RPBE gives a cluster of 4 W atoms on the bare ZrN(100) surface (no chemical reaction with the support) (remark: the same calculation in r2SCAN+rVV10 missed its lab check; the program warned about an electronic state) an energy of the heaped or upright form less the flat-lying form of 1.49 eV. RPBE//rev-vdW-DF2 gives MoCl3 adsorbate on Mo5Si3(110), Si-terminated (remark: the same calculation in rev-vdW-DF2 missed its lab check on binding energies) a harmonic free energy of adsorption at 10 Pa and 200 °C of -1.74 eV, a harmonic free energy of adsorption at 10 Pa and 300 °C of -1.44 eV and a harmonic free energy of adsorption at 10 Pa and 400 °C of -1.15 eV. r²SCAN gives an O atom (neighbours Ga at 1.93 Å (which has 4 O), In at 2.07 Å (4 O), In at 2.27 Å (6 O), In at 2.51 Å (6 O); 3.47 Å from the defect) at an O vacancy (charge +1; the missing O was bonded to 3 In and 2 Zn; nearest metals In at 2.4 Å, Zn at 2.4 Å, In at 2.5 Å, Zn at 2.5 Å and In at 2.6 Å) in amorphous 4:1:1 indium-gallium-zinc oxide (remark: a learned potential made the glass; it may ionize in a larger cell; this form is never the stable one in HSE06) a N_s↑ − N_s↓ in the atom's PAW sphere of 0.005 electrons and a p-orbital spin population in the atom's PAW sphere of 0.048 electrons. r²SCAN gives a 90° ferroelectric domain wall lying in the (011) plane of Pca2_1 Zr0.75Hf0.25O2 in the head-to-tail configuration (a twin that exchanges b and c, by the operation (-a,c,b), cations ordered with one Hf in each 12-atom cell) (remark: not checked against measurements) a DW energy of 528.2 mJ/m², a barrier for the whole wall to move one step, with oxygen staying in its cation tetrahedron of 137.0 mJ/m² and a polarization change across the domain wall, O staying in its cation tetrahedron of 73.4 μC cm⁻². PBEsol on r²SCAN geometries predicts that solute Ru atoms in hafnium metal (Hf) [#194] (remark: the same calculation in r2SCAN missed its lab check on differences between solutes) has an equilibrium activation energy for diffusion by the vacancy mechanism, relative to its most stable site of 3.04 eV. HSE06 on r²SCAN geometries gives an In atom (bonded to 6 O at 2.09 to 2.32 Å) in amorphous 2:1:1 indium-gallium-zinc oxide (no defects, quench #6) (remark: such values missed their lab check, which had only other elements; a learned potential made the glass) a ¹¹⁵In quadrupolar coupling constant C_Q of 250 MHz. r²SCAN+rVV10 predicts that a short-circuited RuAl/BaTiO3/RuAl (001) heterostructure with Ru-terminated RuAl and with BaTiO3 in the tetragonal P4mm phase (17 cation layers, BaO-terminated, CsCl-type RuAl strained to match the film, abrupt interfaces, single domain, layers numbered from the interface the polarization points away from) (remark: not checked against measurements; the electrode is strained by up to 5.9%) has an out-of-plane polar displacement of cations relative to anions in cation layer 1 of 0.31 Å, an out-of-plane polar displacement of cations relative to anions in cation layer 2 of 0.10 Å, an out-of-plane polar displacement of cations relative to anions in cation layer 3 of 0.14 Å, an out-of-plane polar displacement of cations relative to anions in cation layer 4 of 0.13 Å, an out-of-plane polar displacement of cations relative to anions in cation layer 5 of 0.12 Å and an out-of-plane polar displacement of cations relative to anions in cation layer 6 of 0.13 Å. r²SCAN predicts that a Pb substitutional in elemental silicon (Si) (charge state q = 0) has a distance of the lead atom from its nominal lattice position of 0.00 Å. ωB97M-V//ωB97X-D3(BJ) predicts that the gas-phase dissociation ZnH(NHtBu) → Zn(NHtBu) + H (remark: not checked against measurements) has a BDE(0 K) of 3.53 eV. r²SCAN+rVV10//rev-vdW-DF2 gives the dissociation of NiO(acac)* into Ni(acac)* and O* on Ni(111) (acac: acetylacetonate) (remark: the same calculation in rev-vdW-DF2 missed its lab check) an activation energy from the adsorbed reactant of 0.37 eV. r²SCAN gives interstitial H in zinc-blende CdTe [F-43m] (charge +1, C3v symmetry, local vibrational mode: the highest of 2, mainly a stretch of Te-H) an anharmonic fundamental wavenumber without mode coupling of 1919 cm-1, an anharmonic first-overtone frequency of 3758 cm-1, an anharmonic v = 0 → 1 transition wavenumber on deuteration (H → D) of 1380 cm-1, an anharmonic H/D frequency ratio of 1.391 and a relative anharmonic correction to the harmonic frequency of -4.4 %. LAK + defect scattering theory gives O substituting for Pd in an off-center position in PdAl [#198] (remark: not checked against measurements) a residual resistivity per atomic percent in the dilute limit of 49.4 μΩ cm per at.%. ωB97M(2)//PBE0-D3(BJ) predicts that the gas-phase reaction Ba(acac)2 → Ba(acac) + acac (acac: acetylacetonato) (remark: not checked against measurements) has a bond dissociation enthalpy, ΔH_298 of 469.7 kJ mol⁻¹. RPBE//rev-vdW-DF2 gives the reaction Ti(N(CH3)2)* → Ti(CH3NCH2)* + H* on N/Ti-terminated TiN(100) (remark: this method puts whole depositions too far uphill) a ΔE of reaction with adsorbates at infinite separation of 0.62 eV. LDA gives CaTiO3 crystallized in a perovskite lattice ((110)-oriented film under 0% biaxial strain, space group P-1, pseudocubic setting with a ≤ b) (remark: the same calculation in r2SCAN+rVV10 missed its lab check; r2SCAN+rVV10 missed a lab check of how strain shifts anatase's soft mode) a soft-mode frequency (E ∥ a) of 101 cm-1, a soft-mode wavenumber along b of 101 cm-1, a c-axis soft-mode frequency of 101 cm-1, a soft-mode fraction of the ionic dielectric tensor component ε_ion,aa of 0.13, a fraction of the b-axis ionic permittivity due to the soft mode of 0.51 and a soft-mode share of the c-axis lattice permittivity of 0.26. PBEsol ΔSCF on r²SCAN geometries gives a Sn substitutional next to a B substitutional in germanium (Ge) (at the measured lattice, charge -1, atom: Sn with 1 B at 2.30 Å and 3 Ge at 2.61 Å, part of the defect) (remark: such values missed their lab check, which had only other elements; one k-point can split like atoms by about 0.3 eV) a Sn 3d core-level shift with respect to Sn_Ge in the 0 charge state of -0.26 eV. RPBE//r²SCAN+rVV10 gives the reaction H2O(g) → OH* + H* (dissociative adsorption) at the two atoms of one dimer (bare As and bare As) on clean GaAs(001)-c(4×4)β (the dimer is the middle one of its block, 1.28 nm² cell) (remark: r2SCAN+rVV10 missed its lab check on barriers) an activation energy with respect to the adsorbed reactant of 2.14 eV, an apparent activation energy (TS relative to the separated reactants) of 2.16 eV and a reverse barrier height E_b,rev of 0.53 eV. r²SCAN molecular dynamics predicts that the recoil ejection of HfF from the surface of initially bare monoclinic HfO2(-111), then modified (O replaced by 2 F: 5.3 per nm²) (kick along the outward normal to the group HfF as a whole, which has 3 Hf-O and 4 Hf-F bonds to the surface and whose Hf lies 1.86 Å below the highest atom, 1.31 nm² cell at 0 K, one trajectory after a recoil of 20.54 eV) (remark: may be off, as the trajectory didn't conserve energy well) has a potential energy change ΔV at 113.55 fs along the trajectory of 10.37 eV, a potential energy change ΔV at 142.77 fs along the trajectory of 11.30 eV, a potential energy change ΔV at 171.8 fs along the trajectory of 12.03 eV, a potential energy change ΔV at 198.38 fs along the trajectory of 12.35 eV and a potential energy change ΔV at 234.59 fs along the trajectory of 13.34 eV. r²SCAN predicts that the 4H polytype of SiC (P6₃mc) with aluminum substituted for 2.78% of its carbon atoms (1.3×10²¹ dopants per cm³) (ordered array of neutral impurities on quasi-cubic (k) sites, 4 nearest-neighbor Si, pure host's r2SCAN lattice, local symmetry 3m, spin-orbit coupling neglected) (remark: not checked against measurements; another form is close in energy, and other methods may prefer it) has a computed energy gap change due to doping, between the band edges of host character of 0.248 eV. HSE06 on r²SCAN geometries gives the growth-type intrinsic stacking fault (I1) on (0001) in indium mononitride (InN) [#186] (at a hole carrier density n_h of 10×10^20 cm^-3) (remark: not checked against measurements; the cell has little or no gap) a fault energy per unit area of 49.4 mJ/m². r²SCAN-D4//ωB97X-D3(BJ) predicts that the gas-phase reaction Ru(dmpd)2 + Si(NH2)4 → Ru(NHSi(NH2)3)(dmpd) + Hdmpd (second reactant: a molecular model of an amino group; surface modeled: silicon nitride; Hdmpd: 2,4-dimethyl-1,3-pentadiene, dmpd: 2,4-dimethylpentadienyl) (remark: not checked against measurements; the new group bends back onto the metal, which a surface may not allow) has a reaction enthalpy ΔH_r (298 K) of 87.5 kJ mol⁻¹. HSE06 on r²SCAN geometries gives a Zn atom (bonded to 4 O; 2.85 Å from the defect) at interstitial H (charge +1; as a hydroxyl; nearest metals Ga at 2.4 Å, Zn at 2.5 Å, Ga at 2.7 Å, Ga at 2.8 Å and Zn at 2.8 Å) in amorphous Ga-Zn oxide (Ga:Zn = 2:1) (remark: such values missed their lab check; a learned potential made the glass) a ⁶⁷Zn NQCC (C_Q) of 33.6 MHz. LAK with a full core hole on r²SCAN geometries predicts that an O atom (neighbours In at 2.06 Å (which has 6 O), In at 2.15 Å (5 O), In at 2.19 Å (5 O)) in amorphous 3:1:1 indium-gallium-zinc oxide (quenched structure 2, no defects, broadening of 1 eV, energy axis shifted so the ZnO peak matches experiment) (remark: such values missed their lab check; a learned potential made the glass) has an onset energy of the oxygen K-edge NEXAFS spectrum at the 0.25 Mb level of 530.67 eV, an O K-edge absorption centroid position in the 528–548 eV window of 538.28 eV, an E_peak (O K-edge XAS, peak 1 of 4) of 532.1 eV, an O K-edge photoabsorption peak location (no. 2 of 4) of 538.5 eV, an O K-edge absorption peak energy (3rd of 4 peaks) of 542.1 eV and an O K-edge XAS peak position (4th of 4 peaks) of 544.9 eV. rev-vdW-DF2//r²SCAN+rVV10 gives the reaction N-H* + WOCl4 → N-WOCl3* + HCl on amorphous Si3N4 with 4.3×10¹⁴ cm⁻² NH2 and 4.3×10¹⁴ cm⁻² NH (supercell area of 1.16 nm²) (remark: not checked against measurements; its edge-sharing tetrahedra may be unusually reactive; one patch of a glass that a learned potential made; the slab has a lower form) an energy of the adsorbed products relative to the separated reactants of -0.58 eV, an overall reaction energy, separated reactants to separated products of -0.31 eV, a ΔE_rxn (separated reactants → separated products, surface annealed) of -0.47 eV and a gaseous product desorption energy of 0.28 eV. GGA-PBEsol gives polar orthorhombic (Pca21) Hf0.5Zr0.5O2 with Y on 6.25% of the cation sites and compensating vacancies on 1.56% of the O sites ((111) film at -1% biaxial strain, one quasi-random Hf15Zr15Y2O63 cell, single domain, axis 1 the long one and 3 along the polarization as counted from fluorite) (remark: not checked against measurements) a stiffness matrix element C44 of 82 GPa, a stiffness matrix element C55 of 81 GPa and a stiffness matrix element C66 of 116 GPa. HSE gives Cd-site As in zinc blende cadmium monosulfide (remark: a further charge may be stable) a most positive thermodynamically stable charge state of 3 e and a lowest stable charge state q of 0.00 e. HSE06 ΔSCF on r²SCAN geometries gives an oxygen divacancy in indium gallium zinc oxide (InGaZnO4) [#10] (Ga and Zn ordered in rows, charge 0, on the O site with 2 Ga at 1.88 to 2.15 Å and 2 Zn at 1.97 Å, atom: Zn with 4 O at 2.01 to 2.26 Å, 1.7 Å from the defect) (remark: such values missed their lab check, which had only other elements) a ΔBE(Zn 2p) vs. defect-free bulk of 0.22 eV. r²SCAN predicts that an Mo atom dissolved interstitially in amorphous Ti35Al15N50 (seeded in the largest open-volume sites and relaxed, site-averaged) (remark: a learned potential made the glass) has a Mo Bader charge in the transition state for the lowest-barrier migration hop of 0.50 e, a volume assigned to molybdenum by Bader partitioning at the transition state of the lowest-activation-energy hop of 17.9 Å^3, a magnetic moment on Mo at the transition state for the lowest-energy-barrier hop of 0.3 μB and a d_min(Mo–X), X = any atom, at the lowest-energy-barrier saddle point of 2.07 Å. LAK + defect scattering theory gives interstitial O in Mo3Si [Pm-3n] (remark: not checked against measurements) a residual resistivity per atomic percent in the dilute limit of 13.9 μΩ cm per at.%. HSE06 on r²SCAN geometries predicts that an O atom (neighbours Ga at 1.86 Å (which has 4 O), Zn at 1.97 Å (4 O), Zn at 2.01 Å (4 O), Zn at 2.34 Å (4 O); 1.54 Å from the defect) at an O vacancy (charge +2; the missing O was bonded to 2 Ga and 2 Zn; nearest metals Zn at 1.6 Å, Zn at 2.1 Å, Ga at 2.4 Å, Ga at 2.9 Å and Zn at 3.1 Å) in amorphous gallium-zinc oxide (1:2 Ga:Zn) (remark: such values missed their lab check; a learned potential made the glass; includes a lasting rearrangement of the glass) has a ¹⁷O C_Q of 4.39 MHz and a quadrupolar asymmetry parameter η_Q of 0.49. ωB97M-V//ωB97X-D3(BJ) predicts that gaseous SiF3(NMe3) (name: trifluoro(trimethylamine)silicon) (remark: not checked against measurements) has a first adiabatic ionization energy of 4.79 eV. harmonic transition-state theory on RPBE//rev-vdW-DF2 gives SiClCH3* → CH3* + SiCl* on Si-terminated TaSi2(10-12) (remark: a lower path, on which other bonds change too, may exist) a log10 of the rate constant of the forward reaction in s⁻¹ at 200 °C of -1.6, a log10 of the rate constant of the forward reaction in s⁻¹ at 300 °C of 0.9, a log10 of the rate constant of the forward reaction in s⁻¹ at 400 °C of 2.7 and a log₁₀(k_−1/s⁻¹), reverse step, per site with θ = 1 for each reacting adsorbate, T = 300 °C of 0.1.